We ran PBEsol on the neutral point defect Ge(Sn) (site 2 of 3) in Sn₃GeSi₈ (Cm) (36-atom host supercell, chemical potentials taken from the elemental phases) and found that its defect formation enthalpy ΔH_f is -0.3 eV.

We ran PBE on the neutral point defect Hᵢ in MgZn₅O₆ (Cm) (24-atom host supercell, chemical potentials taken from the elemental phases) and found that its defect formation enthalpy ΔH_f is 1.4 eV.

We ran PBE on the neutral point defect S(Mo) in a sheet of MoS₂ (molybdenum disulfide) (+1.5% in-plane biaxial strain, 36-atom supercell, S-rich conditions) (remark: doubtful: it includes the strain energy of another functional's geometry) and found that its defect formation enthalpy ΔH_f is 3.7 eV.

We ran PBEsol on the neutral point defect v(O) (site 3 of 4) in MgCdZn₄O₆ (P2/m) (24-atom host supercell, chemical potentials taken from the elemental phases) and found that its defect formation enthalpy ΔH_f is 4.2 eV.